DFT results

We ran DFT-r2SCAN on ScNiGa (P6̄2m, hexagonal) and found that its DOS within ~0.2 eV of EF is 0.693 states/eV per atom.
We ran DFT-PBEsol on NbCu₃Al₂ (P6₃/mmc, hexagonal) and found that its DOS within ~0.4 eV of EF is 0.382 states/eV per atom, its GH is 64.35 GPa, its polycrystalline Young's modulus (Hill) is 169.3 GPa, its C11 is 264.5 GPa, its C12 is 125.9 GPa and its C13 is 80.51 GPa.
When Li₂BaCrO₄ (I4̄2m, tetragonal) (with the lattice vectors of Li₂SrCrO₄) is calculated with LC-ωPBE, the GH is 32.99 GPa, the polycrystalline Young's modulus (Hill) is 91.37 GPa, the C11 is 199.8 GPa, the C12 is 103.4 GPa, the C13 is 93.20 GPa and the C33 is 212.0 GPa.
We ran DFT (LDA) on BaSrZr₃O₈ (Cm, monoclinic) (remark: doubtful: it includes the strain energy of another functional's geometry) and found that its formation energy per atom is -3.7 eV/atom.
We ran PET-MAD-S 1.6+D3(BJ) (machine-learned potential) on Cu2CdSiTe3S (Pc) and found that its V/N is 25 Å3/atom.
When BaAlInPo₄ (P4₂22, tetragonal) is calculated with SCAN, the average electron effective mass is 0.24 m0.
We ran DFT-r2SCAN on Si₃GeSn₂ (P3m1, trigonal) (-3% isotropic strain within the (0001) plane) and found that its DOS within ~0.4 eV of EF is 0.174 states/eV per atom, its strain energy Es is 23.04 meV/atom and its mean in-plane stress (negative in compression) is -5.089 GPa.
We ran DFT-HSE06 on AgCuCoSn (Pmmm, orthorhombic) (strained +4.5% in shear between [010] and [100]) (remark: without LO-TO splitting) and found that its highest Γ-point phonon frequency is 227 cm⁻¹.
When TiNb₇ (P4/mmm, tetragonal) is calculated with SevenNet-l3i5 (machine-learned potential), the C11 is 178.0 GPa, the C12 is 179.7 GPa, the C13 is 144.5 GPa, the C33 is 206.5 GPa and the C44 is -2.71 GPa.
We ran r2SCAN+D3(BJ) on Ti5SSe9 (P3m1) (on the lattice of Hf5SSe9) and found that its bulk modulus B is 15 GPa.
We ran DFT-PBEsol on InGaMgO₄ (R3m, rhombohedral) (+0.8% isotropic strain within the (0001) plane) and found that its strain energy Es is 1.166 meV/atom and its mean in-plane stress (negative in compression) is 2.155 GPa.
We ran DFT-r2SCAN on RuCu₁₁ (C2/m, monoclinic) and found that its bulk modulus B is 173 GPa.
We ran DFT-HSE06 on BaLa2Pt (R-3m) and found that its formation energy per atom is -0.6 eV/atom.
We ran DFT-PBEsol on Ag₉NTe₃ (Pm3̄m, cubic) and found that its mass per unit volume is 8.710 g/cm³, its avg. NN distance rNN is 2.590 angstrom, its a-axis length is 6.389 angstrom and its average distance from the Ag site to its first coordination shell is 2.883 angstrom.
When Y4SeS4 (C2/m) is calculated with PET-MAD-S 1.6 (machine-learned potential) (remark: without LO-TO splitting), the highest Γ-point phonon frequency is 302 cm⁻¹.
When Mn₂NiMg₃ (P4/mmm, tetragonal) is calculated with BLYP, the DOS within ~0.2 eV of EF is 0.739 states/eV per atom, the spin polarization around the Fermi energy is -56.03 % and the highest spin magnetic moment among all atomic sites is 3.228 μB.